r2SCAN gives the (331) surface of AlFe₂Pa in Fm3̄m (remark: perhaps lowered by a distortion) a specific surface energy of 1.47 J/m^2.
r²SCAN+rVV10 gives the (111) surface of CoV in Pm3̄m a specific surface energy of 3.43 J/m^2.
r²SCAN+rVV10 predicts that the (331̄) surface of Mg₃Te₂Se in Cc has a specific surface energy of 0.51 J/m^2.
r2SCAN gives the (103) surface of AgLi₂Na₂Cl₅ in Immm a specific surface energy of 0.24 J/m^2.
r2SCAN gives the (110) surface of MoCo₃N₄ in P4̄3m a specific surface energy of 1.62 J/m^2.
r2SCAN predicts that the (112̄3) surface of Bi₂Ta₃Hf₃ in R32 has a specific surface energy of 1.29 J/m^2.
r2SCAN predicts that the (0001) surface of WNbAlMgN₄ in P3m1 has a specific surface energy of 2.44 J/m^2.
r²SCAN+rVV10 gives the (121) surface of MgAg₂SiTe₄ in I4̄ (remark: may be polar) a specific surface energy of 0.47 J/m^2.
r2SCAN gives the (111) surface of Pd₁₄Co₂S₇ in Fmm2 a specific surface energy of 1.10 J/m^2.
r²SCAN+rVV10 predicts that the (100) surface of P₃O₇ in Pnma has a specific surface energy of 0.39 J/m^2.
r2SCAN predicts that the (010) surface of MnCo₂Si in Cmcm has a specific surface energy of 2.22 J/m^2.
r2SCAN gives the (101̄0) surface of Bi₂Sc₂YTe in P6₃/mmc a specific surface energy of 0.63 J/m^2.